At the revPBE level, a (100)-oriented film of MgAg$_3$ (t ≈ 8 Å, outermost Mg atoms replaced with Cd) (remark: doubtful) shows a density of states within about 0.2 eV of the Fermi level of 0.320 states/eV per atom.
According to DFT-PBE, rhombohedral TaSiC$_2$ [R3m] has a density of states within about 0.2 eV of the Fermi level of 0.377 states/eV per atom and a mean Fermi velocity of 3.772 10⁵ m/s.
According to DFT-PBE, a (100)-oriented film of VReSi4 (thickness ≈ 8 Å, indexed as {001} in the underlying tetragonal cell, Ge substituted for the outermost Si) has a density of states within about 0.2 eV of the Fermi level of 0.753 states/eV per atom.
According to DFT-PBEsol, cubic AuGe$_2$(311) [Fm$\bar{3}$m] (3.7 Å slab) has a density of states within about 0.2 eV of the Fermi level of 0.390 states/eV per atom.
At the DFT-PBEsol level, orthorhombic IrPtGeSi(010) [Pmn2$_1$] (11.0 Å slab) shows a density of states within about 0.2 eV of the Fermi level of 0.535 states/eV per atom.
According to DFT-PBEsol, the (11-20) surface of TiNiSi4 [R-3m] (3.6 Å film) has a density of states within about 0.2 eV of the Fermi level of 0.499 states/eV per atom.
According to DFT-PBE, Cd2SSe [R-3m] (remark: doubtful) has a density of states within about 0.2 eV of the Fermi level of 0.108 states/eV per atom.
At the DFT (LDA) level, orthorhombic HfTiGe$_2$(010) [Amm2] (5.8 Å slab) shows a density of states within about 0.2 eV of the Fermi level of 0.819 states/eV per atom.
According to DFT-PBE, a (111)-oriented film of MgZr$_3$ (t ≈ 10 Å, outermost Mg atoms replaced with Sn) has a density of states within about 0.2 eV of the Fermi level of 1.351 states/eV per atom.
At the DFT-PBE level, orthorhombic CoNiB$_2$(010) [Pmc2$_1$] (3.9 Å slab) shows a density of states within about 0.2 eV of the Fermi level of 1.008 states/eV per atom.
At the DFT-PBE level, orthorhombic Pd$_3$Fe(100) [Pmmn] (4.4 Å slab) shows a density of states within about 0.2 eV of the Fermi level of 0.970 states/eV per atom, a spin polarisation near the Fermi level of -57.36 % and a largest spin moment on one atom of 3.385 μB.
According to DFT-r2SCAN, the (110) surface of Ta2Nb3CN4 [I4/mmm] (8.8 Å film) has a density of states within about 0.2 eV of the Fermi level of 0.438 states/eV per atom.
At the DFT (LDA) level, fcc Tc(001) (7.7 Å slab) shows a density of states within about 0.2 eV of the Fermi level of 1.279 states/eV per atom.
According to WC, CoNiSi4 [P4/mmm] has a density of states within about 0.2 eV of the Fermi level of 0.185 states/eV per atom.
According to DFT-r2SCAN, tetragonal Fe$_3$Co$_2$Pt(110) [P4/mmm] (7.8 Å slab) has a density of states within about 0.2 eV of the Fermi level of 0.609 states/eV per atom, a spin polarisation near the Fermi level of -59.38 % and a largest spin moment on one atom of 3.215 μB.
At the DFT-r2SCAN level, ZrTiSi4 [F222] shows a density of states within about 0.2 eV of the Fermi level of 0.324 states/eV per atom.
According to DFT (LDA), the (10-10) surface of PdNi [R-3m] (6.1 Å film) has a density of states within about 0.2 eV of the Fermi level of 1.697 states/eV per atom, a spin polarisation near the Fermi level of -74.76 % and a largest spin moment on one atom of 0.869 μB.
According to DFT-PBE, trigonal Fe$_2$Ni [P$\bar{3}$m1] has a density of states within about 0.2 eV of the Fermi level of 1.208 states/eV per atom, a mean Fermi velocity of 2.673 10⁵ m/s, a spin polarisation near the Fermi level of -68.02 % and a largest spin moment on one atom of 2.572 μB.
According to DFT-PBE, the (11-20) surface of WC-type TaC [P-6m2] (10.7 Å film) has a density of states within about 0.2 eV of the Fermi level of 0.612 states/eV per atom.
According to DFT-r2SCAN, hexagonal HfTaN$_2$(11$\bar{2}$0) [P$\bar{6}$m2] (9.0 Å slab) has a density of states within about 0.2 eV of the Fermi level of 0.433 states/eV per atom.
At the DFT-PBE level, a (010) film of Pt2GeSi (about 12 Å thick (on the ordered crystal's own axes)) shows a density of states within about 0.2 eV of the Fermi level of 0.453 states/eV per atom.
At the revPBE level, fcc Pd shows a density of states within about 0.2 eV of the Fermi level of 2.131 states/eV per atom and a mean Fermi velocity of 2.865 10⁵ m/s.
At the DFT-PBEsol level, monoclinic FeCo$_5$(001) [P2/m] (12.0 Å slab) shows a density of states within about 0.2 eV of the Fermi level of 1.030 states/eV per atom, a spin polarisation near the Fermi level of -69.13 % and a largest spin moment on one atom of 2.466 μB.
At the DFT-PBEsol level, orthorhombic TiSi(100) [Cmmm] (9.0 Å slab) shows a density of states within about 0.2 eV of the Fermi level of 0.781 states/eV per atom.